| Compound | Symmetry | Case | Theory | Result |
|---|---|---|---|---|
| Bi2Sb2SeTe5 | R3m | - | PBE+D3(BJ) | a-axis length 4.285 Å; cell length c 59.56 Å; volumetric mass density 7.250 g/cm^3; average nearest-neighbor distance 3.040 Å |
| Pb3ZrSn2O9 | No. 8 | in the Pb3ZrTi2O9 lattice | HSEsol | calculated minimum direct band gap 3.894 eV |
| KFeZn3F9 | No. 188 | - | PBE+U | atomic volume 18.3 Å3/atom |
| Ti6IrAu | No. 200 | [001] axis strained by +3%, remaining dimensions unchanged | PET-MAD-S 1.6 (machine-learned potential) | energy difference ΔE with respect to the unstrained lattice 9.288 meV per atom; uniaxial stress (tension positive) 6.043 GPa |